Calculated properties

CaBi2O4 (C2/m), (100) facet by r2SCAN meta-GGA => E_vac − E_VBM 4.76 eV
MgZn4O5 (P3m1), (11-20) surface by r2SCAN meta-GGA => E_vac − E_VBM 5.89 eV
Ag2SnSeS2 (Cmc21), (100) facet by r2SCAN meta-GGA => E_vac − E_VBM 5.59 eV
β-NaFeO2-type ZnGeN2, (110) facet by r2SCAN+rVV10 => E_vac − E_VBM 5.11 eV
Ag2MgO4 (I41/amd), (001) surface by r2SCAN+U+rVV10 => E_vac − E_VBM 6.17 eV
BaLaCuTe3 (Pnma), (101) facet by r2SCAN meta-GGA => E_vac − E_VBM 4.84 eV
CuCdVO4 (Cmcm), (010) facet by r2SCAN meta-GGA => E_vac − E_VBM 5.71 eV
Y12Bi3PaO28 (C2/m), (30-1) facet by r2SCAN meta-GGA => E_vac − E_VBM 5.90 eV
SiO2 (Ibam), (100) facet by r2SCAN meta-GGA => E_vac − E_VBM 6.84 eV; vs expt.: SiO2 (amorphous): ionisation energy = 9.4 eV
ZnIn2SnP4 (I-42m), (102) facet by r2SCAN meta-GGA => E_vac − E_VBM 5.37 eV
BiInTe3 (P21/m), (101) facet by r2SCAN+rVV10 => E_vac − E_VBM 5.02 eV
ThCu2P2 (P-3m1), (0001) surface by r2SCAN meta-GGA => E_vac − E_VBM 4.52 eV